Relaxed structures from a DFT study of interstitial Ru in MgZn7Se8 (F-43m)

They can include metastable forms and reference structures, such as a clean host or a free molecule. Learned potentials proposed many of the starting structures, and made any amorphous part.

A periodic cell (Mg8RuSe64Zn56, charge +2), relaxed in r2SCAN:
129
Lattice="-11.4043 0 11.4043 0 11.4043 11.4043 -11.4043 11.4043 0" pbc="T T T"
Mg -0.009 0.008 0.011
Zn -2.856 2.858 0.008
Mg -5.703 5.703 0.016
Zn -8.564 8.567 0.002
Zn -8.529 5.736 2.827
Zn -5.734 8.529 2.825
Zn -2.858 0.011 2.858
Zn -5.703 2.852 2.853
Zn -0.009 2.859 2.857
Zn -11.422 8.576 2.866
Zn -8.575 11.423 2.865
Se -4.278 4.278 4.278
Se -7.129 7.129 4.278
Se -9.988 9.988 4.292
Se -12.837 12.837 4.282
Mg -5.704 0.014 5.705
Zn -8.527 2.826 5.735
Zn -2.853 2.853 5.702
Mg -11.434 5.727 5.73
Zn -5.701 5.704 5.701
Mg -0.015 5.703 5.704
Zn -2.825 8.529 5.734
Zn -14.273 8.576 5.716
Zn -8.56 8.563 5.701
Zn -11.419 11.421 5.71
Mg -5.726 11.432 5.727
Zn -8.574 14.275 5.715
Se -7.129 4.278 7.13
Se -4.277 7.129 7.13
Se -9.942 7.154 7.153
Se -7.153 9.942 7.153
Se -12.838 9.998 7.156
Se -9.998 12.837 7.156
Se -15.627 12.86 7.189
Se -12.861 15.627 7.189
Zn -5.735 2.827 8.527
Zn -2.827 5.736 8.529
Zn -11.422 8.524 8.521
Zn -8.522 11.423 8.522
Zn -8.566 0.003 8.566
Zn -11.421 2.866 8.575
Zn -14.274 5.718 8.575
Zn -8.56 5.706 8.56
Zn -5.702 8.563 8.56
Zn -0.002 8.567 8.564
Zn -14.276 11.387 8.595
Zn -2.865 11.423 8.575
Zn -11.383 14.28 8.593
Zn -5.716 14.275 8.574
Se -9.848 9.847 9.849
Se -7.152 7.154 9.942
Se -15.724 15.722 9.876
Se -9.987 4.292 9.987
Se -12.837 7.155 9.998
Se -15.709 9.977 9.976
Se -4.292 9.988 9.988
Se -18.539 12.842 9.998
Se -7.156 12.837 9.999
Se -9.977 15.71 9.977
Se -12.843 18.539 9.998
Se -12.856 12.86 10.115
Mg -11.248 11.25 11.248
Zn -14.408 14.41 11.303
Zn -8.576 2.867 11.421
Zn -11.418 5.712 11.418
Mg -5.729 5.728 11.435
Zn -8.521 8.524 11.423
Zn -14.277 8.597 11.382
Zn -2.866 8.576 11.421
Zn -17.125 11.387 11.384
Zn -5.71 11.42 11.419
Zn -8.593 14.28 11.382
Zn -11.384 17.129 11.384
Se -12.836 4.281 12.837
Se -9.998 7.155 12.838
Se -18.538 9.997 12.843
Se -7.156 9.998 12.838
Se -15.608 12.843 12.848
Ru -12.845 12.848 12.845
Se -4.282 12.837 12.838
Se -12.843 15.607 12.846
Se -9.997 18.539 12.844
Se -15.627 7.189 12.86
Se -12.858 10.113 12.858
Se -21.359 12.871 12.871
Se -10.114 12.86 12.856
Se -7.189 15.626 12.862
Se -18.573 15.653 12.878
Se -15.654 18.572 12.877
Se -12.873 21.358 12.873
Zn -14.255 5.705 14.255
Zn -8.575 5.718 14.273
Zn -11.383 8.597 14.277
Zn -5.717 8.576 14.273
Zn -8.596 11.387 14.276
Zn -17.128 14.304 14.304
Zn -14.303 17.13 14.303
Zn -14.408 11.298 14.405
Zn -11.302 14.409 14.41
Se -12.859 7.188 15.627
Se -12.849 12.843 15.608
Se -7.188 12.859 15.628
Se -15.721 9.875 15.722
Se -9.976 9.977 15.71
Se -18.571 12.876 15.654
Se -21.362 15.655 15.655
Se -15.706 15.707 15.705
Se -9.876 15.721 15.726
Se -18.544 18.543 15.685
Se -12.876 18.572 15.655
Se -15.656 21.361 15.656
Zn -11.385 11.387 17.124
Zn -14.304 14.305 17.127
Zn -17.136 17.138 17.136
Zn -19.946 19.947 17.138
Se -12.842 9.997 18.538
Se -9.997 12.842 18.539
Se -18.543 15.683 18.544
Se -15.685 18.543 18.544
Se -15.654 12.876 18.572
Se -12.878 15.652 18.573
Se -21.37 18.57 18.57
Se -18.571 21.369 18.571
Zn -19.945 17.14 19.945
Zn -17.139 19.946 19.946
Se -12.87 12.87 21.36
Se -15.654 15.654 21.362
Se -18.569 18.569 21.371
Se -21.358 21.357 21.359

A periodic cell (Mg8RuSe64Zn56, net moment 2 μB), relaxed in r2SCAN:
129
Lattice="-11.4043 0 11.4043 0 11.4043 11.4043 -11.4043 11.4043 0" pbc="T T T"
Zn -2.869 2.865 0.016
Mg -5.698 5.698 0.006
Zn -8.542 8.546 0.012
Zn -2.867 5.694 2.845
Zn -8.577 11.393 2.829
Zn -5.698 2.848 2.86
Zn -0.004 2.85 2.854
Zn -8.544 5.697 2.862
Zn -11.394 8.546 2.865
Zn -5.701 8.56 2.873
Zn -14.25 11.4 2.855
Se -4.272 4.267 4.282
Se -7.121 7.12 4.285
Se -9.972 9.972 4.283
Se -12.827 12.825 4.282
Zn -8.548 2.847 5.71
Mg -11.4 5.697 5.709
Zn -5.702 5.694 5.705
Zn -14.252 8.552 5.706
Zn -8.532 8.559 5.706
Mg -17.103 11.399 5.707
Zn -11.398 11.403 5.707
Zn -14.249 14.253 5.711
Zn -8.577 14.28 5.716
Mg -11.401 17.1 5.721
Se -7.125 4.267 7.135
Se -4.26 7.061 7.146
Se -12.826 9.975 7.133
Se -7.141 9.971 7.139
Se -9.971 12.825 7.135
Se -9.938 7.165 7.157
Ru -4.243 9.944 7.171
Se -15.645 12.859 7.165
Se -12.849 15.631 7.173
Zn -11.394 2.862 8.541
Zn -8.562 5.693 8.54
Zn -5.703 14.241 8.55
Zn -14.255 5.699 8.556
Zn -5.744 8.487 8.63
Zn -17.105 8.553 8.558
Zn -11.398 8.554 8.556
Zn -19.955 11.4 8.561
Zn -14.252 11.404 8.558
Zn -8.531 11.406 8.55
Zn -11.392 14.243 8.566
Zn -17.099 14.253 8.561
Zn -14.233 17.084 8.576
Zn -8.544 17.099 8.563
Zn -11.382 19.937 8.574
Se -9.937 9.95 9.941
Se -9.979 4.277 9.979
Se -12.831 7.13 9.979
Se -7.189 7.137 9.974
Se -15.678 9.976 9.985
Se -4.26 9.968 10.05
Se -18.528 12.826 9.983
Se -7.122 12.826 9.988
Se -12.855 12.854 9.955
Se -15.637 15.632 9.962
Se -9.968 15.671 9.989
Se -12.817 18.519 9.993
Zn -8.553 2.851 11.403
Zn -11.408 5.706 11.404
Zn -14.255 8.555 11.412
Zn -8.564 8.571 11.419
Zn -17.104 11.404 11.412
Mg -11.399 11.396 11.411
Zn -5.706 11.408 11.418
Zn -14.244 14.243 11.418
Zn -8.546 14.249 11.415
Mg -17.088 17.099 11.411
Zn -11.392 17.095 11.419
Zn -14.235 19.937 11.428
Mg -11.402 22.789 11.409
Se -12.832 4.278 12.834
Se -9.98 7.129 12.832
Se -18.528 9.972 12.838
Se -7.127 9.975 12.842
Se -15.675 12.825 12.838
Se -4.274 12.828 12.842
Se -12.821 15.67 12.844
Se -9.968 18.523 12.842
Se -15.653 7.166 12.872
Se -12.869 9.95 12.874
Se -21.363 12.868 12.852
Se -9.942 12.855 12.87
Se -7.155 15.642 12.871
Se -18.573 15.658 12.855
Se -15.64 18.551 12.878
Se -12.851 21.34 12.88
Zn -11.395 8.57 14.25
Zn -17.094 14.28 14.234
Zn -8.552 5.708 14.259
Zn -14.26 11.406 14.279
Zn -8.55 11.401 14.263
Zn -11.397 14.247 14.267
Zn -14.246 17.098 14.269
Zn -17.1 19.954 14.259
Se -12.841 7.139 15.625
Se -18.631 12.929 15.583
Se -21.361 15.658 15.642
Se -15.672 9.971 15.67
Se -9.971 9.975 15.686
Se -12.824 12.825 15.69
Se -7.157 12.859 15.655
Se -9.939 15.642 15.657
Se -15.676 15.676 15.686
Se -18.529 18.53 15.686
Se -12.856 18.559 15.658
Se -15.644 21.346 15.651
Mg -17.2 11.498 17.015
Zn -14.186 8.489 17.069
Zn -11.396 11.405 17.109
Zn -14.261 14.24 17.109
Zn -17.105 17.104 17.11
Zn -19.956 19.954 17.115
Se -15.675 12.848 18.542
Se -9.971 12.827 18.538
Se -18.53 15.676 18.539
Se -15.678 18.529 18.537
Se -12.765 9.966 18.553
Se -12.868 15.642 18.563
Se -21.338 18.551 18.573
Se -18.564 21.347 18.571
Zn -14.191 11.454 20.027
Se -15.653 15.642 21.346
Se -12.841 12.893 21.378
Se -18.558 18.56 21.358
Se -21.336 21.341 21.364

A periodic cell (Mg4RuSe32Zn28, net moment 2 μB), relaxed in r2SCAN with forces of up to 0.10 eV/Å left:
65
Lattice="0 11.4043 0 -11.4043 0 0 0 0 11.4043" pbc="T T T"
Zn -8.575 2.884 0.002
Mg -5.654 5.702 0.031
Zn -0.019 5.744 0.017
Mg -11.38 11.378 0.056
Se -4.344 1.528 1.362
Se -1.433 4.294 1.404
Se -9.967 7.146 1.429
Se -4.281 7.294 1.435
Se -1.579 10.009 1.43
Se -7.199 10.062 1.367
Se -9.957 1.498 1.472
Se -7.169 4.275 1.456
Zn -2.927 0.154 2.772
Zn -5.829 8.653 2.805
Zn -8.579 0.037 2.861
Zn -5.74 2.883 2.858
Zn -0.023 2.886 2.858
Zn -8.542 5.733 2.855
Zn -2.801 5.685 2.897
Zn -11.342 8.434 3.003
Ru -2.412 8.211 3.225
Se -4.264 10 4.143
Se -7.118 1.427 4.248
Se -9.847 4.177 4.225
Se -1.444 1.455 4.251
Se -4.295 4.29 4.266
Se -7.124 7.165 4.268
Se -9.968 10.002 4.292
Se -1.226 6.745 4.638
Zn -0.019 0.022 5.68
Zn -8.483 2.807 5.717
Zn -2.835 2.894 5.681
Zn -5.68 5.738 5.695
Zn -2.761 8.496 5.741
Zn -8.536 8.582 5.701
Mg -5.647 11.396 5.724
Mg -11.064 5.43 6.01
Se -9.993 1.448 7.121
Se -4.224 1.51 7.146
Se -7.119 4.318 7.123
Se -4.284 7.162 7.137
Se -1.424 10.016 7.122
Se -1.447 4.176 7.248
Se -7.166 9.982 7.157
Se -9.851 7.218 7.253
Zn -8.573 0.034 8.544
Zn -2.849 0.042 8.53
Zn -5.705 2.883 8.537
Zn -2.837 5.735 8.531
Zn -5.733 8.575 8.537
Zn -0.003 2.804 8.641
Zn -8.489 5.731 8.631
Zn -0.023 8.581 8.553
Se -7.159 1.485 9.947
Se -4.23 4.277 9.917
Se -9.954 9.967 9.932
Se -4.337 10.062 9.905
Se -1.459 1.418 9.999
Se -9.986 4.315 9.991
Se -7.11 7.19 10
Se -1.444 7.172 9.975
Zn -2.912 8.656 11.289
Zn -5.74 0.06 11.369
Zn -2.85 2.882 11.37
Zn -8.577 8.572 11.384

A periodic cell (Mg4RuSe32Zn28, charge +3, net moment 1 μB), relaxed in HSE06:
65
Lattice="0 11.4043 0 -11.4043 0 0 0 0 11.4043" pbc="T T T"
Zn -5.732 0.042 0.049
Mg -0.025 0.034 0.023
Zn -8.535 2.826 0.044
Zn -2.85 2.842 0.026
Zn -0.047 5.725 0.045
Zn -8.611 8.596 0.018
Zn -2.826 8.538 0.05
Se -4.286 1.437 1.434
Se -1.435 4.281 1.433
Se -9.962 7.13 1.437
Se -7.13 9.952 1.432
Se -9.951 1.472 1.467
Se -7.158 4.283 1.462
Se -4.281 7.165 1.464
Se -1.465 9.959 1.462
Zn -2.845 0.026 2.843
Zn -8.525 0.05 2.815
Zn -5.727 2.829 2.829
Zn -0.028 2.842 2.848
Zn -2.825 5.732 2.823
Zn -0.054 8.536 2.822
Zn -8.607 5.653 2.863
Zn -5.667 8.591 2.874
Se -9.977 4.239 4.249
Se -4.196 4.209 4.191
Se -4.239 9.974 4.238
Se -10.083 10.099 4.171
Se -1.437 1.437 4.284
Se -7.156 1.462 4.281
Se -1.464 7.164 4.278
Se -7.142 7.14 4.427
Zn -8.767 8.706 5.475
Zn -5.544 5.539 5.55
Zn -0.052 0.043 5.731
Zn -8.607 2.848 5.661
Zn -2.832 2.831 5.725
Mg -11.383 5.705 5.698
Zn -2.871 8.593 5.664
Mg -5.697 11.374 5.697
Se -9.957 1.425 7.134
Se -7.131 4.426 7.127
Se -4.418 7.139 7.137
Ru -7.146 7.173 7.14
Se -1.432 9.954 7.129
Se -4.282 1.463 7.154
Se -1.463 4.282 7.156
Se -9.795 7.188 7.164
Se -7.174 9.758 7.166
Zn -2.819 0.05 8.524
Zn -0.047 2.826 8.533
Zn -5.663 2.851 8.604
Zn -2.861 5.654 8.605
Zn -0.017 8.595 8.608
Zn -8.61 11.4 8.608
Zn -8.721 5.501 8.718
Zn -5.472 8.697 8.758
Se -7.168 7.186 9.792
Se -1.469 1.471 9.948
Se -7.136 1.426 9.955
Se -4.251 4.24 9.974
Se -1.438 7.131 9.962
Se -9.976 9.963 9.975
Se -10.081 4.189 10.078
Se -4.177 10.098 10.077
Mg -5.699 5.705 11.382

A periodic cell (Mg4RuSe32Zn28, charge +2), relaxed in HSE06:
65
Lattice="0 11.4043 0 -11.4043 0 0 0 0 11.4043" pbc="T T T"
Zn -5.729 0.032 0.036
Mg -0.024 0.029 0.022
Zn -8.535 2.828 0.039
Zn -2.855 2.848 0.023
Zn -0.038 5.727 0.036
Zn -2.831 8.537 0.041
Se -4.286 1.434 1.434
Se -1.435 4.284 1.432
Se -9.959 7.133 1.431
Se -7.132 9.956 1.428
Se -9.953 1.47 1.467
Se -7.16 4.282 1.462
Se -4.281 7.165 1.465
Se -1.466 9.956 1.465
Zn -8.532 0.038 2.825
Zn -5.729 2.835 2.834
Zn -2.834 5.731 2.831
Zn -0.042 8.536 2.829
Zn -2.854 0.018 2.852
Zn -0.026 2.847 2.853
Zn -8.589 5.675 2.877
Zn -5.689 8.579 2.885
Se -9.975 4.244 4.248
Se -4.209 4.217 4.207
Se -4.249 9.971 4.247
Se -10.063 10.071 4.192
Se -1.437 1.434 4.284
Se -7.161 1.464 4.277
Se -1.467 7.165 4.279
Se -7.14 7.132 4.399
Zn -8.71 8.701 5.528
Zn -5.573 5.565 5.569
Zn -0.038 0.033 5.727
Zn -2.836 2.835 5.728
Zn -8.588 2.87 5.681
Mg -11.376 5.714 5.708
Zn -2.887 8.579 5.686
Mg -5.714 11.374 5.712
Se -9.958 1.428 7.133
Se -7.13 4.395 7.127
Ru -7.151 7.147 7.149
Se -4.4 7.131 7.137
Se -1.431 9.956 7.13
Se -4.28 1.465 7.159
Se -1.463 4.282 7.158
Se -9.817 7.176 7.166
Se -7.173 9.812 7.172
Zn -2.828 0.039 8.53
Zn -0.04 2.829 8.533
Zn -5.684 2.872 8.586
Zn -2.878 5.676 8.587
Zn -11.396 8.58 8.585
Zn -8.586 11.384 8.585
Zn -8.698 5.525 8.696
Zn -5.527 8.7 8.708
Se -7.167 7.177 9.814
Se -7.135 1.428 9.957
Se -1.469 1.471 9.95
Se -4.25 4.244 9.973
Se -1.433 7.133 9.958
Se -9.974 9.967 9.971
Se -10.065 4.199 10.064
Se -4.193 10.071 10.061
Mg -5.71 5.715 11.375
Zn -8.587 8.58 11.392

A periodic cell (Mg4RuSe32Zn28, charge +1, net moment 1 μB), relaxed in HSE06:
65
Lattice="0 11.4043 0 -11.4043 0 0 0 0 11.4043" pbc="T T T"
Zn -5.727 0.021 0.022
Mg -0.015 0.022 0.014
Zn -8.538 2.838 0.03
Zn -2.858 2.854 0.018
Zn -0.008 5.723 0.052
Zn -2.869 8.547 0.052
Se -4.286 1.434 1.432
Se -1.435 4.284 1.435
Se -9.926 7.135 1.428
Se -7.132 9.965 1.432
Se -9.953 1.468 1.468
Se -7.157 4.274 1.463
Se -4.314 7.166 1.466
Se -1.468 9.961 1.459
Zn -8.536 0.029 2.841
Zn -5.722 2.845 2.847
Zn -2.865 5.725 2.817
Zn -0.003 8.552 2.804
Zn -2.857 0.013 2.855
Zn -0.02 2.852 2.857
Zn -8.557 5.689 2.898
Zn -5.715 8.572 2.911
Se -4.232 4.244 4.237
Se -1.455 7.172 4.201
Se -10.038 10.044 4.223
Se -1.436 1.434 4.282
Se -7.159 1.467 4.275
Se -9.97 4.249 4.252
Se -4.237 9.96 4.256
Se -7.14 7.129 4.397
Zn -8.775 8.603 5.629
Zn -0.005 0.05 5.723
Zn -2.868 2.816 5.723
Zn -8.556 2.899 5.699
Zn -5.515 5.66 5.667
Mg -0.066 5.679 5.675
Zn -2.788 8.595 5.669
Mg -5.733 11.352 5.714
Se -9.925 1.429 7.135
Se -7.133 4.402 7.132
Ru -7.174 7.134 7.143
Se -4.147 7.132 7.126
Se -1.432 10.033 7.134
Se -4.317 1.467 7.162
Se -1.458 4.205 7.164
Se -10.081 7.168 7.171
Se -7.173 9.814 7.169
Zn -2.868 0.054 8.543
Zn -0.005 2.807 8.547
Zn -5.713 2.907 8.579
Zn -8.77 5.637 8.618
Zn -2.791 5.669 8.593
Zn -5.485 8.595 8.601
Zn -0.078 8.596 8.598
Zn -8.557 11.356 8.575
Se -7.165 7.174 9.824
Se -7.135 1.432 9.962
Se -1.471 1.466 9.956
Se -10.042 4.226 10.042
Se -4.236 4.257 9.96
Se -1.436 7.136 10.029
Se -9.977 9.956 9.96
Se -4.232 10.035 10.027
Mg -5.728 5.714 11.356
Zn -8.555 8.573 11.366

A periodic cell (Mg4RuSe32Zn28, net moment 2 μB), relaxed in HSE06:
65
Lattice="0 11.4043 0 -11.4043 0 0 0 0 11.4043" pbc="T T T"
Zn -8.56 2.85 0.005
Mg -5.704 5.7 0.003
Zn -2.856 8.547 0.003
Se -4.234 1.391 1.384
Se -9.956 1.455 1.446
Se -7.158 4.244 1.435
Se -1.424 4.277 1.422
Se -10.006 7.16 1.39
Se -1.45 9.948 1.446
Se -7.129 9.981 1.418
Se -4.252 7.156 1.456
Zn -5.632 2.771 2.782
Zn 0.001 2.849 2.844
Zn -2.858 5.699 2.849
Zn -8.61 5.774 2.796
Zn -5.7 8.563 2.846
Zn -8.566 11.4 2.837
Zn -0.011 8.557 2.858
Zn -2.833 11.393 2.859
Se -7.164 1.421 4.239
Se -9.964 4.24 4.24
Se -1.452 7.152 4.242
Se -4.242 9.954 4.243
Se -1.425 1.43 4.271
Ru -7.132 4.245 4.282
Se -4.257 4.273 4.274
Se -7.129 7.165 4.274
Se -9.982 9.979 4.269
Mg -5.695 0.006 5.698
Zn -2.853 2.852 5.705
Mg -11.391 5.702 5.691
Zn -8.559 8.563 5.706
Zn -2.84 8.557 5.686
Zn -0.014 11.394 5.685
Zn -8.621 2.772 5.776
Zn -5.651 5.771 5.761
Se -7.13 4.274 7.148
Se -1.448 4.255 7.149
Se -1.426 9.978 7.125
Se -10.015 1.387 7.164
Se -4.248 1.461 7.156
Se -9.946 7.157 7.151
Se -4.243 7.16 7.153
Se -7.151 9.957 7.153
Zn -8.556 5.703 8.549
Zn 0.001 8.549 8.547
Zn -2.856 11.402 8.548
Zn -5.7 2.854 8.554
Zn -0.012 2.867 8.562
Zn -2.84 5.691 8.558
Zn -5.715 8.559 8.558
Zn -8.537 11.394 8.567
Se -1.453 1.452 9.942
Se -4.246 4.251 9.949
Se -7.155 7.154 9.947
Se -9.948 9.946 9.945
Se -7.127 1.431 9.978
Se -9.978 4.278 9.976
Se -1.424 7.133 9.974
Se -4.274 9.976 9.973
Zn -2.837 2.864 11.389
Zn -0.009 5.69 11.394
Zn -8.541 8.557 11.392
Mg -11.403 11.402 11.393
Zn -5.715 11.395 11.388

A periodic cell (Mg4RuSe32Zn28, charge -1, net moment 1 μB), relaxed in HSE06:
65
Lattice="0 11.4043 0 -11.4043 0 0 0 0 11.4043" pbc="T T T"
Zn -11.371 5.798 0.035
Zn -8.691 8.502 0.019
Se -7.182 9.972 1.349
Se -4.283 1.388 1.354
Se -10.001 1.461 1.395
Se -7.21 4.255 1.393
Se -1.443 4.31 1.358
Se -4.3 7.213 1.401
Se -1.48 9.961 1.41
Se -9.928 7.057 1.485
Zn -5.784 2.793 2.707
Zn -2.858 5.779 2.74
Zn -11.399 8.496 2.722
Zn -2.849 0.023 2.812
Zn -0.036 2.876 2.787
Zn -5.737 8.63 2.81
Zn -8.65 11.34 2.756
Zn -7.606 4.909 3.796
Se -4.094 4.108 4.035
Se -7.226 1.341 4.175
Se -1.406 1.418 4.231
Se -10.015 4.281 4.16
Se -1.496 7.193 4.194
Se -10.055 9.968 4.218
Se -4.251 9.999 4.208
Se -7.108 7.307 4.301
Ru -6.098 3.633 5.319
Zn -8.687 2.834 5.596
Mg -0.016 5.733 5.63
Zn -2.855 8.609 5.65
Mg -5.713 0.032 5.679
Zn -2.802 2.859 5.665
Zn -8.594 8.639 5.67
Zn -0.016 11.401 5.66
Zn -5.65 5.946 5.787
Se -10.027 1.409 7.098
Se -4.27 1.515 7.126
Se -1.462 4.291 7.124
Se -10.003 7.223 7.101
Se -7.187 10.006 7.146
Se -1.456 10.022 7.096
Se -4.218 7.255 7.19
Se -7.363 4.131 7.328
Zn -8.589 0.033 8.543
Zn -2.886 0.035 8.52
Zn -0.012 2.883 8.509
Zn -2.85 5.717 8.549
Zn -0.053 8.589 8.528
Zn -5.733 2.861 8.596
Zn -8.675 5.801 8.562
Zn -5.76 8.611 8.554
Se -1.49 1.498 9.899
Se -4.265 4.284 9.934
Se -7.207 7.199 9.92
Se -9.982 9.963 9.911
Se -4.3 10.011 9.942
Se -7.165 1.418 9.989
Se -10.039 4.311 9.962
Se -1.438 7.152 9.962
Mg -0.051 0.013 11.34
Zn -8.606 2.877 11.37
Zn -2.883 2.877 11.383
Mg -5.763 5.722 11.38
Zn -2.875 8.581 11.359
Zn -5.743 11.392 11.379

A periodic cell (Mg4RuSe32Zn28, charge +4), relaxed in HSE06 with forces of up to 0.11 eV/Å left:
65
Lattice="0 11.4043 0 -11.4043 0 0 0 0 11.4043" pbc="T T T"
Se -9.892 1.454 1.41
Se -4.243 1.458 1.378
Se -7.146 4.31 1.391
Se -9.952 7.154 1.442
Se -4.248 7.211 1.411
Se -1.391 9.959 1.389
Se -7.152 9.954 1.454
Se -1.794 3.905 1.79
Zn -8.559 0.006 2.835
Zn -5.995 2.855 2.844
Zn -8.531 5.71 2.827
Zn -5.694 8.547 2.834
Zn -11.397 8.573 2.828
Zn -2.845 11.109 2.842
Zn -11.175 2.845 2.853
Zn -2.856 5.924 2.852
Ru -3.17 2.528 3.167
Se -1.38 1.46 4.239
Se -9.893 4.289 4.245
Se -4.241 4.315 4.238
Se -7.132 7.148 4.24
Se -1.415 7.21 4.244
Se -9.963 9.975 4.24
Se -7.188 1.419 4.28
Se -4.282 9.919 4.279
Zn -8.559 2.865 5.692
Mg -11.354 5.752 5.665
Zn -2.838 8.545 5.691
Zn -8.551 8.559 5.709
Mg -5.724 11.382 5.721
Zn -2.843 2.855 5.992
Zn -5.971 5.952 5.967
Zn -11.164 11.142 5.963
Se -9.961 1.46 7.128
Se -7.152 4.246 7.149
Se -1.393 4.31 7.144
Se -4.244 7.147 7.129
Se -1.458 9.953 7.149
Se -4.282 1.42 7.185
Se -9.934 7.172 7.154
Se -7.163 9.944 7.16
Zn -11.396 2.873 8.53
Zn -8.547 5.726 8.543
Zn -2.831 5.71 8.529
Zn -11.38 8.56 8.543
Zn -5.713 8.558 8.548
Zn -8.55 11.395 8.546
Zn -2.838 0.005 8.557
Zn -5.694 2.865 8.555
Se -1.413 1.454 9.89
Se -4.248 4.289 9.891
Se -7.158 7.172 9.931
Se -1.445 7.154 9.95
Se -9.934 9.949 9.931
Se -7.132 1.46 9.956
Se -9.952 4.258 9.95
Se -4.244 9.975 9.96
Zn -11.075 6.032 11.073
Zn -2.857 2.844 11.173
Zn -5.968 11.142 11.159
Mg -11.353 0.035 11.351
Zn -8.53 2.873 11.393
Mg -5.668 5.753 11.351
Zn -8.546 8.561 11.377
Zn -2.831 8.574 11.394

A periodic cell (Mg4RuSe32Zn28, charge -2), relaxed in HSE06 with forces of up to 0.19 eV/Å left:
65
Lattice="0 11.4043 0 -11.4043 0 0 0 0 11.4043" pbc="T T T"
Zn -5.735 0.017 0.004
Zn -2.893 2.877 0.002
Zn -11.371 5.784 0.028
Zn -8.695 8.495 0.002
Se -7.184 9.952 1.319
Se -4.32 1.437 1.401
Se -10.016 1.464 1.359
Se -7.225 4.254 1.387
Se -1.452 4.327 1.364
Se -4.308 7.204 1.408
Se -1.495 9.975 1.409
Se -9.939 7.062 1.479
Zn -0.021 8.487 2.719
Zn -8.693 11.304 2.699
Zn -2.872 0.046 2.809
Zn -5.872 2.813 2.846
Zn -0.046 2.876 2.78
Zn -2.905 5.749 2.791
Zn -5.744 8.639 2.819
Zn -7.585 4.909 3.838
Se -7.266 1.21 4.135
Se -4.079 4.083 4.086
Se -10.032 4.27 4.141
Se -1.399 1.403 4.231
Se -1.495 7.18 4.202
Se -10.078 9.95 4.2
Se -4.253 10.012 4.217
Se -7.106 7.336 4.307
Ru -6.114 3.631 5.339
Zn -8.583 2.806 5.5
Mg -11.399 5.721 5.623
Zn -2.856 8.609 5.649
Zn -11.402 0 5.66
Mg -5.713 0.066 5.676
Zn -2.772 2.861 5.672
Zn -8.586 8.66 5.657
Zn -5.652 5.912 5.816
Se -10.003 1.428 7.066
Se -4.256 1.516 7.123
Se -1.438 4.301 7.136
Se -9.99 7.226 7.093
Se -7.175 10.026 7.143
Se -1.452 10.025 7.095
Se -4.22 7.279 7.201
Se -7.408 4.041 7.36
Zn -2.881 0.045 8.522
Zn -8.588 0.058 8.527
Zn -11.374 2.891 8.504
Zn -2.857 5.723 8.539
Zn -8.595 5.799 8.506
Zn -0.045 8.585 8.521
Zn -5.719 2.874 8.583
Zn -5.756 8.638 8.566
Se -1.486 1.516 9.896
Se -10.019 4.341 9.947
Se -4.26 4.29 9.942
Se -7.192 7.205 9.927
Se -9.983 9.976 9.901
Se -7.15 1.412 9.989
Se -1.443 7.155 9.956
Se -4.292 10.027 9.96
Mg -0.067 0.011 11.325
Zn -8.594 2.891 11.345
Mg -5.774 5.707 11.391
Zn -2.882 8.572 11.367

A periodic cell (Mg4RuSe32Zn28, charge +4), relaxed in DD-RSH-CAM with forces of up to 0.16 eV/Å left:
65
Lattice="0 11.4043 0 -11.4043 0 0 0 0 11.4043" pbc="T T T"
Se -9.9 1.446 1.404
Se -4.245 1.455 1.399
Se -7.14 4.323 1.377
Se -9.956 7.15 1.446
Se -4.256 7.203 1.405
Se -1.377 9.965 1.375
Se -7.152 9.954 1.46
Se -1.763 3.936 1.76
Zn -8.56 0.006 2.837
Zn -6.01 2.859 2.841
Zn -8.531 5.709 2.827
Zn -5.693 8.546 2.837
Zn -11.398 8.572 2.827
Zn -2.841 11.095 2.838
Zn -11.171 2.846 2.853
Zn -2.855 5.929 2.851
Ru -3.13 2.569 3.127
Se -1.401 1.457 4.241
Se -4.243 4.295 4.24
Se -7.13 7.143 4.239
Se -9.968 9.977 4.239
Se -7.182 1.41 4.288
Se -9.901 4.296 4.253
Se -1.409 7.203 4.253
Se -4.291 9.926 4.288
Zn -8.56 2.863 5.692
Mg -11.349 5.757 5.665
Zn -2.84 8.544 5.691
Zn -8.551 8.559 5.704
Mg -5.727 11.38 5.724
Zn -2.84 2.858 6.007
Zn -5.964 5.94 5.961
Zn -11.175 11.148 5.957
Se -9.966 1.462 7.127
Se -7.152 4.24 7.149
Se -1.379 4.324 7.138
Se -4.243 7.142 7.128
Se -9.939 7.167 7.15
Se -1.464 9.953 7.149
Se -4.29 1.411 7.178
Se -7.158 9.949 7.155
Zn -11.397 2.874 8.53
Zn -8.548 5.722 8.545
Zn -2.83 5.709 8.53
Zn -11.384 8.559 8.544
Zn -5.708 8.559 8.548
Zn -8.55 11.4 8.546
Zn -2.84 0.005 8.558
Zn -5.694 2.863 8.556
Se -1.407 1.445 9.898
Se -4.256 4.295 9.899
Se -7.153 7.168 9.936
Se -9.939 9.954 9.936
Se -7.13 1.462 9.962
Se -9.957 4.254 9.955
Se -1.449 7.149 9.954
Se -4.243 9.977 9.966
Zn -11.095 6.012 11.093
Zn -2.857 2.844 11.169
Zn -5.962 11.148 11.17
Mg -11.348 0.034 11.346
Mg -5.669 5.758 11.346
Zn -8.531 2.874 11.394
Zn -8.547 8.559 11.382
Zn -2.83 8.573 11.395
